Calculated properties

A (151) slab of Fe$_{2}$Pt$_{3}$ (Fdd2, orthorhombic) was studied in r²SCAN, where its surface energy per unit area equals 1.78 J m⁻². A (01$\bar{1}$2) slab of Ti$_{5}$Sn$_{2}$N$_{3}$ (R$\bar{3}$m, rhombohedral) was studied in r2SCAN+rVV10, where its surface energy per unit area equals 1.58 J m⁻². The (210) surface of LiMgPdSn (F-43m) was studied in r²SCAN, where its surface energy per unit area equals 1.00 J m⁻². A (30$\bar{3}$1) slab of Ru$_{7}$B$_{3}$ (P6$_{3}$mc, hexagonal) was studied in r²SCAN, where its surface energy per unit area equals 2.85 J m⁻².